Computed values

Compound	Space group	Case	Theory	Result
Cd3Ga	Cmcm	-	LDA	D(E) averaged from about 0.4 eV below to about 0.4 eV above EF 0.343 states/eV per atom
La3Rh9B2Ge	P-3m1	-	r²SCAN-L	D(E) averaged from about 0.4 eV below to about 0.4 eV above EF 0.579 states/eV per atom
TiMoNi2Al4	Pmm2	V_Al (q = 0) (next to 4 Al, 2 Mo, 6 Ni and 2 Ti), 32-atom host supercell	PBEsol	D(E) averaged from about 0.4 eV below to about 0.4 eV above EF 0.679 states/eV per atom
Y4Hf2As3P3	Cm	-	PBEsol	D(E) averaged from about 0.4 eV below to about 0.4 eV above EF 0.271 states/eV per atom; mixing enthalpy with respect to P-3m1 Y2HfP3 and P-3m1 Y2HfAs3 7.806 meV/atom